Ga<sub>3</sub>Co<sub>2</sub>Sr in Cmcm | r²SCAN | maximum local magnetic moment: 1.51 μB | magnetization: 0.00 T | magnitude of the spin polarisation P at the Fermi energy: 0.00 % | ferromagnetic stabilization energy relative to the lowest competing magnetic order: -19 meV per magnetic atom
antiperovskite Mn3RhN in Pm-3m | r²SCAN | maximum local magnetic moment: 3.17 μB | magnetization: 0.00 T | magnitude of the spin polarisation P at the Fermi energy: 0.00 % | ferromagnetic stabilization energy relative to the lowest competing magnetic order: -193 meV per magnetic atom
ZrBi<sub>8</sub>Y<sub>7</sub>Ca<sub>8</sub>Se<sub>32</sub> in C2/m | r²SCAN | maximum local magnetic moment: 0.46 μB | magnetization: 0.00 T | ferromagnetic stabilization energy relative to the lowest competing magnetic order: -7 meV per magnetic atom
V<sub>2</sub>NbTe<sub>6</sub> in C2/m | r²SCAN+rVV10 | maximum local magnetic moment: 1.67 μB | magnetization: 0.00 T | magnitude of the spin polarisation P at the Fermi energy: 0.00 % | ferromagnetic stabilization energy relative to the lowest competing magnetic order: -15 meV per magnetic atom
La4Ti5Si4O22 in C2/m | r²SCAN (remark: the magnetic order is undecided) | maximum local magnetic moment: 0.68 μB | magnetization: 0.00 T | ferromagnetic stabilization energy relative to the lowest competing magnetic order: -13 meV per magnetic atom
PdCd<sub>24</sub>Hg<sub>7</sub>Te<sub>32</sub> in P2 | r²SCAN+rVV10 | maximum local magnetic moment: 0.66 μB | magnetization: 0.00 T | ferromagnetic stabilization energy relative to the lowest competing magnetic order: -10 meV per magnetic atom
Sn<sub>2</sub>InFe<sub>3</sub> in P6/mmm | r²SCAN | maximum local magnetic moment: 2.53 μB | magnetization: 0.00 T | magnitude of the spin polarisation P at the Fermi energy: 0.00 % | ferromagnetic stabilization energy relative to the lowest competing magnetic order: -18 meV per magnetic atom
RbCeTe2 in R-3m | r²SCAN+rVV10 | maximum local magnetic moment: 1.04 μB | magnetization: 0.00 T | ferromagnetic stabilization energy relative to the lowest competing magnetic order: -1 meV per magnetic atom
ReCeCaH<sub>6</sub> in F-43m | HSE | maximum local magnetic moment: 0.96 μB | magnetization: 0.00 T | ferromagnetic stabilization energy relative to the lowest competing magnetic order: -22 meV per magnetic atom
Ni<sub>2</sub>HTeO<sub>6</sub> in P1 | r²SCAN | maximum local magnetic moment: 1.57 μB | magnetization: 0.00 T | ferromagnetic stabilization energy relative to the lowest competing magnetic order: -25 meV per magnetic atom
TiMn<sub>8</sub>Ca<sub>8</sub>Si<sub>7</sub>O<sub>32</sub> in Cm | HSE | maximum local magnetic moment: 4.27 μB | magnetization: 0.00 T | ferromagnetic stabilization energy relative to the lowest competing magnetic order: -8 meV per magnetic atom
NbHf<sub>3</sub>Ca<sub>24</sub>O<sub>32</sub> in P4/mmm | r²SCAN (remark: the magnetic order is undecided) | maximum local magnetic moment: 0.42 μB | magnetization: 0.01 T | ferromagnetic stabilization energy relative to the lowest competing magnetic order: 0.0 meV per magnetic atom
Co<sub>6</sub>Ca<sub>6</sub>IBr<sub>2</sub> in P-6m2 | r²SCAN (remark: the magnetic order is undecided) | maximum local magnetic moment: 1.63 μB | magnetization: 0.23 T | magnitude of the spin polarisation P at the Fermi energy: 1 % | ferromagnetic stabilization energy relative to the lowest competing magnetic order: 0.0 meV per magnetic atom
CrAl<sub>24</sub>Y<sub>7</sub>O<sub>48</sub> in C2 | r²SCAN (remark: the magnetic order is undecided) | maximum local magnetic moment: 2.49 μB | magnetization: 0.04 T | ferromagnetic stabilization energy relative to the lowest competing magnetic order: 0.0 meV per magnetic atom
Ni<sub>5</sub>MnO<sub>10</sub>B<sub>2</sub> in Pmc2<sub>1</sub> | r²SCAN+U (remark: the magnetic order is undecided) | maximum local magnetic moment: 3.27 μB | magnetization: 0.35 T | magnitude of the spin polarisation P at the Fermi energy: 100 % | ferromagnetic stabilization energy relative to the lowest competing magnetic order: -7 meV per magnetic atom
Ti6PtSb in Pm-3 | r²SCAN (remark: the magnetic order is undecided) | maximum local magnetic moment: 0.23 μB | magnetization: 0.00 T | magnitude of the spin polarisation P at the Fermi energy: 0.00 % | ferromagnetic stabilization energy relative to the lowest competing magnetic order: -2 meV per magnetic atom